Formula & Space group & System & Functional & Remark & Result & experimental value \\
\hline
Be$_2$Zn$_3$S$_5$ & R3m & at 10 GPa & DFT (PBEsol) & - & directionally averaged hole effective mass (harmonic mean) 0.496 mₑ & - \\
FrLi$_3$S$_2$ & P$\bar{3}$m1 & - & DFT (PBEsol) & - & directionally averaged hole effective mass (harmonic mean) 2.424 mₑ; shear modulus (VRH average) 4.14 GPa; Young's modulus E in the Hill approximation 10.68 GPa; single-crystal elastic constant C11 16.13 GPa; single-crystal elastic constant C12 7.98 GPa & - \\
Mg$_2$SiS$_4$ & P$\bar{3}$m1 & +2% uniaxial strain along [11-20], other dimensions held & r2SCAN+D3(BJ) & - & directionally averaged hole effective mass (harmonic mean) 1.885 mₑ & - \\
BeCdHgTe$_3$ & P3m1 & - & DFT-LDA & - & directionally averaged hole effective mass (harmonic mean) 0.137 mₑ & - \\
anatase titania & - & - & DFT (PBEsol) & - & directionally averaged hole effective mass (harmonic mean) 1.418 mₑ & hole mass 0.8 m_e (anatase, 298 K) \\
β-silver gallium oxide & - & -0.5% biaxial strain in the (100) plane & TM & doubtful & directionally averaged hole effective mass (harmonic mean) 5.833 mₑ & - \\
Pb4SrTe5 & R-3m & - & r2SCAN meta-GGA & - & directionally averaged hole effective mass (harmonic mean) 0.193 mₑ & - \\
SrGe$_2$I$_6$ & C2/m & +2% biaxial strain in the (001) plane & rev-vdW-DF2 & doubtful: two programs disagree under rev-vdW-DF2 & directionally averaged hole effective mass (harmonic mean) 0.891 mₑ & - \\
SrZrSe3 & Pnma & - & r2SCAN meta-GGA & - & directionally averaged hole effective mass (harmonic mean) 0.394 mₑ & - \\
Cs$_2$Li$_2$NiPdSe$_4$ & Pmm2 & - & AM05+U & - & directionally averaged hole effective mass (harmonic mean) 0.961 mₑ & - \\
C2H6N10O2 & P-1 & - & rVV10 & doubtful & directionally averaged hole effective mass (harmonic mean) 3.762 mₑ & - \\
SrTa$_2$O$_6$ (strontium metatantalate) & C2/m & +1.5% biaxial strain in the (100) plane, other dimensions held & DFT (PBEsol) & - & directionally averaged hole effective mass (harmonic mean) 1.223 mₑ; energy relative to the unstrained structure 4.325 meV per atom; average in-plane stress (σ$_{xx}$ + σ$_{yy}$)/2 (tensile > 0) 3.416 GPa & - \\
zinc aluminate spinel & - & - & MGGAC & doubtful & directionally averaged hole effective mass (harmonic mean) 0.953 mₑ & - \\
C$_4$H$_9$NO$_2$Se & P$\bar{1}$ & at 6 GPa & rVV10 & doubtful: the cell isn't fully relaxed & directionally averaged hole effective mass (harmonic mean) 2.776 mₑ & - \\
CSe2 & P42/mnm & - & HSE06+D3 & doubtful & directionally averaged hole effective mass (harmonic mean) 0.936 mₑ & - \\
Ba$_2$LaTaO$_6$ & R$\bar{3}$ & - & DFT (PBEsol) & - & directionally averaged hole effective mass (harmonic mean) 1.615 mₑ & - \\